Calculated properties

We ran transition-state theory on rev-vdW-DF2//r²SCAN+rVV10 on the reaction MoCl5 → MoCl4* + Cl* on bare Mo(110) (1.12 nm² cell, gas at 10 Pa) (remark: this method missed its lab check on sticking probabilities; a lower, reacted state exists; an upper limit; no saddle was found) and found that its log10 of the reactive sticking coefficient at 250 °C is 0.0.
We ran transition-state theory with Eckart tunneling on ωB97M-V//ωB97X-D3(BJ) on the homogeneous gas-phase silylation step MoO2Br2 + SiHCl3 → MoO2(SiCl3)Br + HBr (remark: not checked against measurements) and found that its log10 of the ratio of reaction rate to collision rate at 100 °C in the high-pressure limit is -29.5, its log10 of the ratio of reaction rate to collision rate at 200 °C in the high-pressure limit is -24.3, its log10 of the ratio of reaction rate to collision rate at 300 °C in the high-pressure limit is -20.9 and its log10 of the ratio of reaction rate to collision rate at 400 °C in the high-pressure limit is -18.5.
We ran transition-state theory with Eckart tunneling on ωB97M-V//ωB97X-D3(BJ) on the vapor-phase conversion of NbF5 and Al(CH3)3 into Nb(CH3)F4 and Al(CH3)2F by exchange of ligands (remark: not checked against measurements; in ωB97M-V at 300 °C it's limited by collisions, so only an upper bound; overstated, as the saddle lies below the reactants) and found that its log10 of the ratio of reaction rate to collision rate at 100 °C in the high-pressure limit is 0.0, its log10 of the ratio of reaction rate to collision rate at 200 °C in the high-pressure limit is 0.0, its log10 of the ratio of reaction rate to collision rate at 300 °C in the high-pressure limit is 0.0 and its log10 of the ratio of reaction rate to collision rate at 400 °C in the high-pressure limit is -0.1.
When the gas-phase oxidative addition Ru(PhEt) + CH3OH → RuH(CH3O)(PhEt) (PhEt: ethylbenzene) is calculated with transition-state theory with Eckart tunneling on ωB97M-V//ωB97X-D3(BJ) (ωB97X-V for some structures) (remark: this method missed its lab check on rates; needs a change of spin, so may be far slower; may be far slower at low pressure), the log10 of the per-collision reaction probability for the singlet pathway at 100 °C in the high-pressure limit is -6.7, the log10 of the per-collision reaction probability for the singlet pathway at 200 °C in the high-pressure limit is -6.7, the log10 of the per-collision reaction probability for the singlet pathway at 300 °C in the high-pressure limit is -6.6 and the log10 of the per-collision reaction probability for the singlet pathway at 400 °C in the high-pressure limit is -6.6.
We ran transition-state theory on optB88-vdW//r²SCAN+rVV10 on the reaction O-H* + MoO2Cl2 → O-MoO2Cl* + HCl at a full inhibitor layer of trimethoxy(propyl)silane (bound by Si(nPr)(OMe)3 + H* → SiC5H13O2* + CH4O; 2.3 per nm²) on hydroxylated (-111) surface of monoclinic ZrO2, with 4.5 bridging OH groups per nm² (1.33 nm² slab cell, gas phase at 10 Pa) (remark: not checked against measurements; no saddle was found; the products lie above the transition state; with estimated vibrations) and found that its log10 of the reactive sticking coefficient at 400 °C is -10.2.
When the gas-phase ligand exchange Rh(C2H4)2Cp + AlCl3 → Rh(C2H4)2Cl + AlCpCl2 is calculated with transition-state theory with Eckart tunneling on ωB97M-V//ωB97X-D3(BJ) (remark: not checked against measurements; in ωB97M-V at 300 °C it's limited by the products' separation, so only an upper bound; a lower saddle may exist), the log10 of the ratio of reaction rate to collision rate at 100 °C in the high-pressure limit is -18.7, the log10 of the ratio of reaction rate to collision rate at 200 °C in the high-pressure limit is -14.5, the log10 of the ratio of reaction rate to collision rate at 300 °C in the high-pressure limit is -11.7 and the log10 of the ratio of reaction rate to collision rate at 400 °C in the high-pressure limit is -9.8.
When the gas-phase abstraction Ru(cymene)(chd) + H → Ru(cyclo[C(C(CH3)2)CHCHC(CH3)CHCH])(chd) + H2 (chd: 1,3-cyclohexadiene, cymene: p-cymene) is calculated with transition-state theory with Eckart tunneling on ωB97M-V//ωB97X-D3(BJ) (remark: not checked against measurements), the log10 of the ratio of reaction rate to collision rate at 100 °C in the high-pressure limit is -4.7, the log10 of the ratio of reaction rate to collision rate at 200 °C in the high-pressure limit is -4.2, the log10 of the ratio of reaction rate to collision rate at 300 °C in the high-pressure limit is -3.9 and the log10 of the ratio of reaction rate to collision rate at 400 °C in the high-pressure limit is -3.6.
When the gas-phase reaction Al(CH3CH(CH3)O)(CH3)2 + SiH3NHSiH3 → Al(CH3CH(CH3)O)(N(SiH3)2)(CH3) + CH4 (second reactant: a molecular model of an imide bridge; surface modeled: silicon nitride) is calculated with transition-state theory with Eckart tunneling on ωB97M-V//ωB97X-D3(BJ) (remark: not checked against measurements), the log10 of the ratio of reaction rate to collision rate at 100 °C in the high-pressure limit is -10.1, the log10 of the ratio of reaction rate to collision rate at 200 °C in the high-pressure limit is -9.6, the log10 of the ratio of reaction rate to collision rate at 300 °C in the high-pressure limit is -9.2 and the log10 of the ratio of reaction rate to collision rate at 400 °C in the high-pressure limit is -8.8.